We ran B2GP-PLYP-D3(BJ)//ωB97X-D3(BJ) on gaseous InMe3(thf) (name: trimethyl(tetrahydrofuran)indium) (remark: not checked against measurements; the ion is at best metastable) and found that its vertical electron detachment energy of the weakly bound anionic fragment complex is 1.10 eV. When gaseous Me2SO2 (name: dimethyl sulfone) is calculated with CCSD(T)//ωB97X-D3(BJ) (remark: not checked against measurements; the ion is at best metastable), the vertical electron detachment energy of the weakly bound anionic fragment complex is 2.94 eV. We ran PBE0-D3(BJ)//ωB97X-D3(BJ) on gaseous Hf(OH) (name: hydroxohafnium) (remark: not checked against measurements; not a one-electron transition, so may not be a spectrum's first strong band; more diffuse functions might bind the anion more; the ion is at best metastable) and found that its vertical photodetachment energy of the anion is 0.17 eV. We ran PBE0-D3(BJ)//ωB97X-D3(BJ) on gaseous Ru(acac) (name: (acetylacetonato)ruthenium) (remark: not checked against measurements; not a one-electron transition, so may not be a spectrum's first strong band) and found that its vertical photodetachment energy of the anion is 0.90 eV. We ran r2SCAN-D4//ωB97X-D3(BJ) on gaseous PdCp (name: (cyclopentadienyl)palladium) (remark: not checked against measurements) and found that its VDE of the rearranged anion is 1.60 eV. When gaseous MnMe(CO) (name: carbonyl(methyl)manganese) is calculated with CCSD(T)//ωB97X-D3(BJ) (remark: not checked against measurements; spin-contaminated), the vertical photodetachment energy of the anion is 0.74 eV. We ran PBE0-D3(BJ)//ωB97X-D3(BJ) on gaseous GaMe3(AsH3) (name: (arsine)trimethylgallium) (remark: not checked against measurements; the ion is at best metastable) and found that its vertical photodetachment energy of the anion is 1.50 eV. When gaseous IrCp(OH2) (name: aqua(cyclopentadienyl)iridium) is calculated with B2GP-PLYP-D3(BJ)//ωB97X-D3(BJ) (remark: not checked against measurements), the vertical electron detachment energy of the weakly bound anionic fragment complex is 1.62 eV. When gaseous RhCl(CO) (name: carbonylchlororhodium) is calculated with ωB97M-V//ωB97X-D3(BJ) (remark: not checked against measurements), the vertical photodetachment energy of the anion is 2.92 eV. When gaseous Ti(NMe2) (name: (dimethylamido)titanium) is calculated with r2SCAN-D4//ωB97X-D3(BJ) (remark: not checked against measurements), the vertical photodetachment energy of the anion is 0.51 eV. We ran PBE0-D3(BJ)//ωB97X-D3(BJ) on gaseous Ru(CO)(PH3) (name: carbonyl(phosphine)ruthenium) (remark: not checked against measurements) and found that its vertical photodetachment energy of the anion is 1.12 eV. When gaseous CH2=C=O (name: ketene) is calculated with B2GP-PLYP-D3(BJ)//ωB97X-D3(BJ) (remark: not checked against measurements; the ion is at best metastable), the vertical photodetachment energy of the anion is 0.94 eV.